According to DD-PBE0, hydrogen interstitial (H_i) in amorphous In-Zn oxide with In:Zn = 1:2 (remark: a learned potential made the glass; leaves out levels buried in the valence band; some of its traps are shallow in r2SCAN, and may ionise in a larger cell) has a scatter (standard deviation) over sites of the occupied Kohn-Sham level of H, q = -1 of 0.26 eV.
At the r2SCAN level, interstitial hydrogen in amorphous indium gallium zinc oxide (In:Ga:Zn = 4:1:1) (remark: a learned potential made the glass; probably too shallow; leaves out levels buried in the valence band) shows a scatter (standard deviation) over sites of the occupied Kohn-Sham level of H, q = -1 of 0.11 eV.
According to DD-PBE0, interstitial hydrogen in amorphous indium gallium zinc oxide (In:Ga:Zn = 3:1:1) (remark: a learned potential made the glass; leaves out levels buried in the valence band) has a scatter (standard deviation) over sites of the occupied Kohn-Sham level of H, q = -1 of 0.18 eV.
At the HSE06 (relaxed in HSE06) level, hydrogen interstitial (H_i) in amorphous Ga-Zn oxide with Ga:Zn = 2:1 (remark: a learned potential made the glass; probably too shallow; leaves out levels buried in the valence band) shows a scatter (standard deviation) over sites of the occupied Kohn-Sham level of H, q = -1 of 0.29 eV.
According to HSE06 (relaxed in HSE06), interstitial hydrogen in amorphous Ga2O3 (remark: a learned potential made the glass; probably too shallow; leaves out levels buried in the valence band) has a scatter (standard deviation) over sites of the occupied Kohn-Sham level of H, q = -1 of 0.25 eV.
According to HSE06 (relaxed in HSE06), interstitial H in amorphous InGaZnO4 (cooled at 270 K/ps) (remark: a learned potential made the glass; probably too shallow; leaves out levels buried in the valence band) has a scatter (standard deviation) over sites of the occupied Kohn-Sham level of H, q = -1 of 0.20 eV.